[DFT-PBEsol] monoclinic Al₃In₂BAs₆ in Cm, No. 8, Ge replacing In (site 2 of 2), 1 in 6: energy of substitution = 0.67 eV
[PET-OMat-S (machine-learned potential)] monoclinic GaMgCa₆ in C2/m, No. 12, Li replacing Ga, 1 in 4: energy of substitution = 0.87 eV
[MACE-MPA-0 (machine-learned potential)] B2 AlPd, Fe replacing Pd, 1 in 16: energy of substitution = 1.07 eV
[DFT-PBEsol] monoclinic ordered Cd₀.₈₇₅Zn₀.₁₂₅Se₀.₁₂₅Te₀.₈₇₅ in Cm, No. 8, P replacing Te (site 3 of 7), 1 in 21: energy of substitution = 1.38 eV
[SOGGA] Ni3Au3Te8 in R-3m, In substituting for Au (6-fold site), 1 in 6: energy of substitution = -0.12 eV
[DFT-r2SCAN] tetragonal CuRh₅Sc₂B₂ in P4/mbm, No. 127, Ga replacing B, 1 in 8: energy of substitution = 1.06 eV
[DFT-PBEsol] BaZnSn in P63/mmc, Ga substituting for Zn, 1 in 8: energy of substitution = -0.17 eV
[DFT-PBEsol] cubic SnZnRh in F-43m, No. 216, Ni replacing Zn, 1 in 8: energy of substitution = 0.76 eV
[DFT (LDA)] cubic AlNi₄U in F-43m, No. 216, Tl replacing Al, 1 in 4: energy of substitution = 1.33 eV
[DFT (LDA)] orthorhombic BiGaIr₂Nb₂ in Fdd2, No. 43, Fe replacing Ir, 1 in 8 (remark: doubtful: it includes the strain energy of another functional's geometry): energy of substitution = 1.17 eV
[DFT-r2SCAN] tetragonal Ti₂Ge in P4/nmm, No. 129, Hf replacing Ti (5-fold site), 1 in 16: energy of substitution = -0.18 eV
[vdW-DF-C09] LaTa4O12 in Im-3m, Sb substituting for Ta, 1 in 8 (remark: doubtful: it includes the strain energy of another functional's geometry): energy of substitution = 6.83 eV
[DFT-r2SCAN] trigonal NbTa₄Ti₃C₄ in P3m1, No. 156, Zr replacing Nb, 1 in 4: energy of substitution = 0.20 eV
[DFT-PBEsol] LaAuS2 in C2/m, Pr substituting for La, 1 in 9 (remark: doubtful: a missing or small moment may come from starting with too little spin, or none): energy of substitution = 1.33 eV
[vdW-DF] MoNiAl10 in R-3, Pd substituting for Ni, 1 in 4 (remark: doubtful: it includes the strain energy of another functional's geometry): energy of substitution = -0.47 eV
[DFT-HSE06] tetragonal Al₂BeSiN₄ in I-42m, No. 121, Zn replacing Al, 1 in 16 (remark: doubtful: it includes the strain energy of another functional's geometry): energy of substitution = 5.30 eV